DFT results

| Formula | Space group | Case | Functional | Remark | Result |
|---|---|---|---|---|---|
| monoclinic MnCu2Zn6 | C2/m | (010) face, 5.7 Å thick film | DFT-HSE06 | not the ground state | work function 4.16 eV |
| monoclinic Ca3Cu7Ga2 | C2/m | neutral Ca-site vacancy (VCa) (20-fold site), calculated in a cell of 36 atoms | r²SCAN+rVV10 | - | density of states within about 0.4 eV of the Fermi level 0.431 states/eV per atom |
| tetragonal HfFeNiSi2 | I-4m2 | - | DFT-r2SCAN | - | density of states within about 0.4 eV of the Fermi level 0.513 states/eV per atom |
| tetragonal HfGe2BiO8 | I-4m2 | - | SevenNet-0 (machine-learned potential) | - | lowest optical phonon at the zone centre (negative if imaginary) 88.38 cm⁻¹ |
| tetragonal ZrCo2P2 | I4/mmm | - | MACE-MPA-0 (machine-learned potential) | - | lowest optical phonon at the zone centre (negative if imaginary) 112.2 cm⁻¹ |
| hexagonal EuAgP | P6_3/mmc | substitutional Bi impurity at the P site (BiP), substitution level 1/8 | DFT-PBEsol | - | substitution energy 1.23 eV |
| LaBiAl2O6 | Imm2 | - | DFT-PBEsol | - | shear modulus (Hill average) 108.5 GPa; Young's modulus (Hill average) 271.8 GPa; Poisson's ratio (Hill average) 0.252 |
| ordered Ba0.5Sr0.5 | - | (10-10) surface slab, ~11 Å thick, outermost Ba replaced by Cs | rMS-RPBEl | - | work function 1.97 eV |
| tetragonal Ag4Cu | I4/m | (101) face, 10.0 Å thick film | DFT-HSE06 | - | work function 3.87 eV |
| tetragonal iridium oxide (IrO2) | P4_2/mnm | substitutional C impurity at the O site (CO), 6.25% C substitution | DFT-HSE06 | - | density of states within about 0.4 eV of the Fermi level 0.311 states/eV per atom |
| trigonal copper germanium selenide (Cu2GeSe3) | P31m | neutral Se-site vacancy (VSe) (next to 2 Cu and 2 Ge), calculated in a cell of 36 atoms | DFT-PBEsol | - | density of states within about 0.4 eV of the Fermi level 0.366 states/eV per atom |
| tetragonal Y3ZnGa2 | P4/mmm | (110) face, 9.9 Å thick film | HSE12s | - | density of states within about 0.2 eV of the Fermi level 0.555 states/eV per atom |
| SrPtAl2Si | I4mm | - | DFT-PBEsol | - | lowest optical phonon at the zone centre (negative if imaginary) 116.0 cm⁻¹ |
| orthorhombic ordered Zn0.5Cd0.5Ac2O4 | Cmmm | - | DFT-r2SCAN | - | electron effective mass 0.51 m_e |
| tetragonal RuAl2 | I4/mmm | - | DFT-r2SCAN | - | volume 13.7 Å³/atom |
| tetragonal HfSn2SiO8 | I-4m2 | neutral Sn-site vacancy (VSn) (8-fold site), 48-atom simulation cell, with respect to the elemental phases | DFT-PBEsol | - | formation energy 11.60 eV |
| monoclinic Y3Sc2In3N8 | C2/m | neutral In-site vacancy (VIn) (site 1 of 2), 32-atom simulation cell, with respect to the elemental phases | DFT-r2SCAN | - | formation energy 5.59 eV |
| monoclinic ordered Hf0.5Ti0.5TaSe4 | Cm | 2D sheet, 1-layer slab | r²SCAN+D3(BJ) | - | cleavage energy 0.43 J/m2 |
| 3R-copper aluminum oxide | - | (11-20) face, 10.0 Å thick film | DFT-HSE06 | - | calculated smallest direct gap 3.063 eV |
| rhombohedral Hf6InN | R-3 | (11-20) face, 4.2 Å thick film | optB88-vdW | doubtful: it includes the strain energy of another functional's geometry | surface energy 2.02 J/m2 |
| A15 Nb3Al | Pm-3n | Re substituting for Al, 1 in 8 | r²SCAN+SOC | - | density of states within about 0.4 eV of the Fermi level 1.064 states/eV per atom |
| eta-Ti3N2 | R-3m | O substituting for N, 1 in 14 | mBEEF | doubtful: it includes the strain energy of another functional's geometry | substitution energy -1.51 eV |
| rhombohedral AuCu5Sn6 | R-3 | - | DFT-HSE06 | - | density of states within about 0.4 eV of the Fermi level 0.288 states/eV per atom |
| Ba4BiTeO | P21/m | neutral Bi vacancy, 28-atom cell, from the pure elements | DFT-PBEsol | - | formation energy 3.32 eV |